DFT results

| Formula | Space group | Functional | Result |
|---|---|---|---|
| GdNpRu2 | P4/mmm | r2SCAN | interband ε2 (3 eV) 21; interband ε2 (5 eV) 12 |
| orthorhombic Rh$_4$Ir$_5$ | Immm | r2SCAN | interband ε2 (3 eV) 16; interband ε2 (5 eV) 4.3 |
| cubic Hf$_2$ReRh | Fm-3m | r2SCAN | interband ε2 (0.5 eV) 77; interband ε2 (0.75 eV) 55; interband ε2 (1 eV) 36; interband ε2 (1.25 eV) 32; interband ε2 (1.5 eV) 36; interband ε2 (2 eV) 24 |
| orthorhombic Ta$_3$Nb$_2$W | Imma | r2SCAN | interband ε2 (0.5 eV) 65; interband ε2 (0.75 eV) 21; interband ε2 (1 eV) 10; interband ε2 (1.25 eV) 9.1; interband ε2 (1.5 eV) 11; interband ε2 (2 eV) 13 |
| trigonal Ba$_3$Bi$_2$ScO$_9$ | P-3m1 | r2SCAN | interband ε2 (0.5 eV) 0.00; interband ε2 (0.75 eV) 0.00; interband ε2 (1 eV) 0.00; interband ε2 (1.25 eV) 0.21; interband ε2 (1.5 eV) 1.7; interband ε2 (2 eV) 1.3 |
| SrAg2ZnGa | Imm2 | r2SCAN | interband ε2 (0.5 eV) 42; interband ε2 (0.75 eV) 44; interband ε2 (1 eV) 38; interband ε2 (1.25 eV) 27; interband ε2 (1.5 eV) 31; interband ε2 (2 eV) 15 |
| TiPt2Au | P4/mmm | r2SCAN | interband ε2 (3 eV) 40; interband ε2 (5 eV) 7.7 |
| orthorhombic La$_3$Ir$_2$Pt$_2$Si$_4$ | Immm | r2SCAN | interband ε2 (3 eV) 12; interband ε2 (5 eV) 8.9 |
| monoclinic PdAu$_8$In$_2$ | C2/m | r2SCAN | interband ε2 (0.5 eV) 82; interband ε2 (0.75 eV) 50; interband ε2 (1 eV) 22; interband ε2 (1.25 eV) 14; interband ε2 (1.5 eV) 12; interband ε2 (2 eV) 11 |
| PrCdTl | P63/mmc | r2SCAN | interband ε2 (3 eV) 18; interband ε2 (5 eV) 5.8 |
| hexagonal Hf$_3$Ti | P6$_3$/mmc | r2SCAN | interband ε2 (0.5 eV) 19; interband ε2 (0.75 eV) 35; interband ε2 (1 eV) 44; interband ε2 (1.25 eV) 31; interband ε2 (1.5 eV) 29; interband ε2 (2 eV) 26 |
| tetragonal Ca$_4$MgAg$_5$ | P4/mmm | r2SCAN | interband ε2 (0.5 eV) 19; interband ε2 (0.75 eV) 11; interband ε2 (1 eV) 11; interband ε2 (1.25 eV) 15; interband ε2 (1.5 eV) 15; interband ε2 (2 eV) 8.5 |
| orthorhombic HfCoB$_3$ | Cmcm | r2SCAN | interband ε2 (0.5 eV) 24; interband ε2 (0.75 eV) 23; interband ε2 (1 eV) 27; interband ε2 (1.25 eV) 30; interband ε2 (1.5 eV) 38; interband ε2 (2 eV) 21 |
| Ti6WRu5 | Immm | r2SCAN | interband ε2 (3 eV) 25; interband ε2 (5 eV) 15 |
| D023 ZrAl$_3$ | - | r2SCAN | interband ε2 (0.5 eV) 16; interband ε2 (0.75 eV) 19; interband ε2 (1 eV) 26; interband ε2 (1.25 eV) 26; interband ε2 (1.5 eV) 25; interband ε2 (2 eV) 32 |
| TiWFe4 | F-43m | r2SCAN | interband ε2 (0.5 eV) 50; interband ε2 (0.75 eV) 58; interband ε2 (1 eV) 56; interband ε2 (1.25 eV) 41; interband ε2 (1.5 eV) 31; interband ε2 (2 eV) 33 |